Computed values

According to RPBE, a symmetric Σ9 (221)[1-10] tilt boundary with Ni-for-Al substitution in RuAl (CsCl prototype) (solute coverage of 1.25 nm⁻²) (remark: not checked against measurements) has a most-stable-site segregation energy, bulk RuAl same-site reference, negative when bound of -0.22 eV.